Calculated properties

Crystal & System & Functional & Remark & Result \\
\hline
aqueous-phase [Pd(CH₂N₅)(CH₃N₅)(OH)(H₂O)] & square planar, singlet, ligand bound by 2 ring N, protonated at ring N; ligand, in any protonation state: 5-aminotetrazolate & B3LYP-D4/C-PCM with no outer waters & - & highest harmonic vibrational frequency 3767 cm^-1 \\
cubic zinc-blende Al₀.₇₅Sc₀.₂₅N with 8.33% of the cations substituted by Ca and 8.33% by Zr & unstressed, disorder represented by a single Al₂₈Sc₁₂Zr₄Ca₄N₄₈ quasirandom cell & DFT-LDA & not checked against measurements & a-axis lattice parameter 4.572 angstrom \\
antiparallel bilayer of H-WTe2 on ZrS2 in AbC BaB stacking & stacking sequence read from the bottom up, capital letters denote anions, lattice-matched by strain & optB86b-vdW & not checked against measurements; rough, as the gap is nearly or fully closed & ΔV (top vacuum − bottom vacuum) 493.2 mV; interlayer shear mode of rigid layers 10.5 cm^-1; rigid-layer LBM frequency 30.8 cm^-1 \\
gas-phase oxidative addition of Cl₂ to RhCl(CO)₂ to form RhCl₃(CO)₂ & - & r2SCAN-D4//ωB97X-D3(BJ) & the same calculation in ωB97M-V missed its lab check on transition metals' reaction enthalpies & molar reaction enthalpy ΔrH at T = 298 K -169.4 kJ/mol \\
aqueous-phase Si–F bond cleavage by H2O in a Si(SiH₃)₃–F cluster representing silicon after halogen etching & cluster-continuum, 1 added explicit waters, pure H2O, direct pathway without adduct intermediate & ωB97M-V/C-PCM//B3LYP-D4 & this method missed its lab check; the change with temperature is unreliable & per-bond log10 TST rate (rate in s⁻¹) in water alone at T = 80 °C -3.8; per-bond log10 TST rate (rate in s⁻¹) in water alone at T = 160 °C -2.1 \\
reaction Al(CH3)3* → Al(CH3)2* + CH3* on Al/Ni-terminated NiAl(110) precovered with 2.4 dmap per nm² & 1.64 nm² cell, dmap: 1-dimethylamino-2-propoxide & r2SCAN+rVV10//rev-vdW-DF2 & this method puts whole depositions too far uphill; the layer rearranges into a higher form than its reference, and a lower one may exist; the layer rearranges into a lower form than its reference; the layer has a lower arrangement that the search missed & energy change of the surface reaction, each species adsorbed on its own -0.69 eV \\
bare monoclinic-phase HfO₂ (001) substrate & Cl atom (bonded to Al, and to Hf of the surface) of intact adsorbed AlMe2Cl, adsorption density 0.95 nm⁻² & r2SCAN ΔSCF on r2SCAN+rVV10 geometries & its lab check passed, but had no case like this; the surface is metastable, as it has a lower form; a bond of the surface opens & Cl 2p3/2 binding energy (referenced to the vacuum level of the adsorbate-free surface, calibrated to one measured line) 205.01 eV \\
layer of (001)-oriented m-HfO₂ with an amorphous SiO₂ underlayer & O atom (bonded to 2 Si at 1.60 to 1.61 Å with an angle of 145°; 7.5 Å from the defect's centre; 4.9 Å into the amorphous SiO2 from the other interface) at interstitial H (charge +1; 1.3 Å into the amorphous SiO2 from the interface) in a stack & PBEsol ΔSCF on HSE06 geometries & atoms' shifts narrowly missed their lab check; one small model of the interface & O 1s binding energy shift with respect to the same atom without the defect 0.16 eV; O 1s initial-state shift referenced to the same atom without the defect 0.15 eV; screening part of the defect-induced O 1s core-level shift (same atom, with vs. without the defect) 0.01 eV \\
amorphous Ga-Zn oxide (Ga:Zn = 2:1) & Ga atom (with a share of the trapped electrons; neighbours O at 1.88 and 1.89 Å; nearest metal Ga at 2.59 Å; 4.17 Å from the defect) at interstitial H (charge -1; as a hydroxyl; nearest metals Ga at 2.2 Å, Ga at 2.2 Å, Zn at 2.4 Å, Ga at 2.9 Å and Ga at 3.1 Å) & LAK on r2SCAN geometries & such values missed their lab check; a learned potential made the glass; metals trap two of the electrons & C_Q (e²qQ/h) of ⁷¹Ga 51.9 MHz; EFG asymmetry parameter η 0.60 \\
corundum (aluminium oxide) & C substitutional on O next to a missing O atom, charge -1, C1 symmetry, local vibrational mode: the highest of 2 & r²SCAN & its lab check passed, but had no case like this & harmonic vibrational wavenumber 1061 cm^-1; harmonic LVM frequency (defect carbon as ¹³C instead of ¹²C) 1027 cm^-1 \\
the gas-phase ligand exchange Ni(CH2CHCH2)Cp + Al(N(CH3)2)3 → Ni(N(CH3)2)Cp + Al(CH2CHCH2)(N(CH3)2)2 & - & ωB97M-V on a saddle from the learned potential OrbMol-v2 & not checked against measurements; DFT didn't confirm this saddle & ΔEel(separated reactants → TS) for step 1 of 2 on the singlet potential energy surface -13.4 kJ/mol \\
H₂O₂-mediated oxidation of the Si-Si bond of SiH₃-SiH₃ (cluster model for Si) in water & explicit solvation by 4 extra H2O, etchant conc. 1 M, nonconcerted oxidation, alternate mechanism to the lowest found & DLPNO-CCSD(T)/CBS//B3LYP-D4 plus ωB97M-V/SMD solvation & this method missed its lab check & Gibbs energy of activation at 25 °C taken as the largest increase from the reactants or any preceding minimum 127.6 kJ/mol \\